Formula & Space group & Case & Functional & Remark & CBM effective mass [mₑ] & experimental value \\
\hline
Pb2ZrTiO6 (PZT 50/50) & P4/mmm, no. 123 & - & LAK & doubtful & 0.87 & - \\
K2CuBiBr6 & Fm-3m, no. 225 & under 4 GPa pressure & GLLB-SC & - & 0.28 & - \\
HfGeO4 (hafnium germanate) & P-4m2, no. 115 & - & PBEsol & - & 0.23 & - \\
andalusite (Al2SiO5) & - & under biaxial strain of -1.5% in the (001) plane & PBE & - & 0.44 & - \\
TaNbV2O10 & Pm, no. 6 & uniaxially strained by +1% along [010] & PBE & - & 2.43 & - \\
monoclinic sodium carbonate & - & under biaxial strain of +1.5% in the (001) plane & r²SCAN & - & 0.61 & - \\
GaN & P63/mmc & at 1.5 GPa & LDA (VWN) & - & 0.19 & GaN (wurtzite, P63mc) at ambient pressure: electron mass = 0.2 m_e (at band edge) \\
Ga5AlP5As & Cm, no. 8 & - & LDA & doubtful & 0.24 & - \\
Sr2HfSnO6 & C2/m, no. 12 & under 4 GPa pressure & mBJ & - & 0.53 & - \\
Sn2ZrTiO6 & Pmm2, no. 25 & - & r²SCAN & doubtful & 1.34 & - \\
Pb3ZrTi2O9 & Cmm2, no. 35 & under +4.5% shear between [010] and [100] & PBE & doubtful & 1.17 & - \\
anatase hafnium oxide & - & - & PBE & - & 0.62 & - \\
ZrSn3S8 & R-3m, no. 166 & - & AM05 & - & 0.48 & - \\
Sb2SSeTe & R3m, no. 160 & under biaxial strain of +0.75% in the (0001) plane & LDA & - & 0.23 & - \\
NaYbSe2 & R-3m, no. 166 & - & PBEsol & - & 0.46 & - \\
Sn4Ge2HfSiO16 & Fmmm, no. 69 & under +2.4% shear between [001] and [010] & PBE & - & 0.22 & - \\